Simulation summary

amorphous WO3 with 4.1 OH per nm² (a model of tungsten's native oxide), reaction O-H* + Mo(PhEt)2 → O-Mo(PhEt)(PhEt·H)* (Mo(PhEt)2 = bis(ethylbenzene)molybdenum), 1.46 nm² cell, gas at 10 Pa by transition-state theory on r2SCAN+rVV10 (remark: this method missed its lab check on sticking probabilities; a lower path may exist; a spin crossing wasn't calculated; an electron probably moves on adsorption; one patch of a glass that a learned potential made; the adsorbed molecule is an ion; the path runs on past a lower product; the path was followed in a higher electronic state; the product can fall back, so it assumes a further step that takes 1 s; with estimated vibrations) -> log10 of the net rate per site in s⁻¹, ignoring competing reactions (150 °C) -9.1, log10 of the net rate per site in s⁻¹, ignoring competing reactions (250 °C) -7.8, log10 of the net rate per site in s⁻¹, ignoring competing reactions (350 °C) -8.1, log10 of the net rate per site in s⁻¹, ignoring competing reactions (450 °C) -9.2
bare TiN(100) surface, reaction Ru(chd)(CO)3 → Ru(chd)(CO)2* + CO* (Ru(chd)(CO)3 = tricarbonyl(1,3-cyclohexadiene)ruthenium) at a full inhibitor layer of 3-hexyne (bound by hexyne → C6H9* + ½ H2; 2.8 per nm²), 1.78 nm² cell, gas at 10 Pa by transition-state theory on optB88-vdW//r2SCAN+rVV10 (remark: not checked against measurements; from a constrained structure, not a true saddle; the product can fall back, so it assumes a further step that takes 1 s; with estimated vibrations) -> log10 of the net rate per site in s⁻¹, ignoring competing reactions (150 °C) -20.4, log10 of the net rate per site in s⁻¹, ignoring competing reactions (250 °C) -19.4, log10 of the net rate per site in s⁻¹, ignoring competing reactions (350 °C) -18.7
amorphous Al2O3 with 7.2 F per nm², reaction [C6H6N]H* + Ru(EtCp)2 → [C6H6N]Ru(EtCp)* + EtCpH (Ru(EtCp)2 = bis(ethylcyclopentadienyl)ruthenium) at a full inhibitor layer of aniline (bound by aniline → aniline*; 0.9 per nm²), 1.11 nm² cell, gas at 10 Pa by transition-state theory on optB88-vdW//r2SCAN+rVV10 (remark: not checked against measurements; an unconfirmed saddle; one patch of a glass that a learned potential made; the separated products may be too high; the slab has a lower form; with estimated vibrations) -> log10 of the net rate per site in s⁻¹, ignoring competing reactions (150 °C) -13.5, log10 of the net rate per site in s⁻¹, ignoring competing reactions (250 °C) -10.2, log10 of the net rate per site in s⁻¹, ignoring competing reactions (350 °C) -8.3
a-HfO2 slab with 6.7 surface OH per nm², reaction Hf(NO3)4 → Hf(NO3)3* + NO3* at a full inhibitor layer of (dimethylamino)trimethylsilane (bound by SiMe3(NMe2) + H* → SiC3H9* + C2H7N; 2.5 per nm²), less one molecule per cell,, 1.19 nm² cell, gas at 10 Pa by transition-state theory on ωB97M-V//r2SCAN+rVV10 (remark: not checked against measurements; one patch of a glass that a learned potential made; the product can fall back, so it assumes a further step that takes 1 s; with estimated vibrations) -> log10 of the net rate per site in s⁻¹, ignoring competing reactions (150 °C) 0.9, log10 of the net rate per site in s⁻¹, ignoring competing reactions (250 °C) 1.1, log10 of the net rate per site in s⁻¹, ignoring competing reactions (350 °C) 1.2
methylated amorphous SiO2 with 2.8 Si-CH3/nm² and 1.4 OH/nm² (model of SiOCH), reaction O-[C3H9Si]* + AlHMe2 → O-AlHMe* + [C3H9Si]Me (AlHMe2 = hydridodimethylaluminium) at a full inhibitor layer of (dimethylamino)trimethylsilane (bound by SiMe3(NMe2) + H* → SiC3H9* + C2H7N; 0.7 per nm²), 1.45 nm² cell, gas at 10 Pa by transition-state theory on rev-vdW-DF2//r2SCAN+rVV10 (remark: not checked against measurements; one patch of a glass that a learned potential made; the slab may have a lower form; with estimated vibrations) -> log10 of the net rate per site in s⁻¹, ignoring competing reactions (150 °C) -10.5, log10 of the net rate per site in s⁻¹, ignoring competing reactions (250 °C) -9.0, log10 of the net rate per site in s⁻¹, ignoring competing reactions (350 °C) -7.9
clean (110) facet of W, reaction C4H4N* + H2O → pyrrole + OH* at a full inhibitor layer of pyrrole (bound by pyrrole → C4H4N* + ½ H2; 4.7 per nm²), 1.48 nm² cell, gas at 10 Pa by transition-state theory on optB88-vdW//r2SCAN+rVV10 (remark: r2SCAN+rVV10 missed its lab check on layers' densities and losses; the loss may only thin the layer) -> log10 of the net rate per site in s⁻¹, ignoring competing reactions (150 °C) -3.4, log10 of the net rate per site in s⁻¹, ignoring competing reactions (250 °C) -2.7, log10 of the net rate per site in s⁻¹, ignoring competing reactions (350 °C) -2.2, log10 of the net rate per site in s⁻¹, ignoring competing reactions (450 °C) -1.9
Si(100)-(2×1) surface with one OH and one H per dimer and all OH groups aligned on one side of the row, reaction O-H* + HfCp(NMe2)3 → O-Hf(C5H5)(NMe2)2* + HNMe2 (HfCp(NMe2)3 = (cyclopentadienyl)tris(dimethylamido)hafnium), 1.18 nm² cell, gas at 10 Pa by transition-state theory on ωB97M-V//r2SCAN+rVV10 (remark: r2SCAN+rVV10 missed its lab check on sticking probabilities) -> log10 of the net rate per site in s⁻¹, ignoring competing reactions (150 °C) 4.1, log10 of the net rate per site in s⁻¹, ignoring competing reactions (250 °C) 4.1, log10 of the net rate per site in s⁻¹, ignoring competing reactions (350 °C) 3.8, log10 of the net rate per site in s⁻¹, ignoring competing reactions (450 °C) 3.2
bare Co(0001), reaction Ru(tmm)(CO)3 → Ru(tmm)(CO)2* + CO* (Ru(tmm)(CO)3 = tricarbonyl(trimethylenemethane)ruthenium) at a full inhibitor layer of (dimethylamino)trimethylsilane (bound by SiMe3(NMe2) → SiC5H14N* + ½ H2; 2.0 per nm²), 1.47 nm² cell, gas at 10 Pa by transition-state theory on rev-vdW-DF2//r2SCAN+rVV10 (remark: not checked against measurements; from a constrained structure, not a true saddle; the inhibitors move aside, over an unknown barrier; the product can fall back, so it assumes a further step that takes 1 s; the top may be a constrained point on the way into the layer; with estimated vibrations) -> log10 of the net rate per site in s⁻¹, ignoring competing reactions (150 °C) 1.2, log10 of the net rate per site in s⁻¹, ignoring competing reactions (250 °C) 0.8, log10 of the net rate per site in s⁻¹, ignoring competing reactions (350 °C) 0.4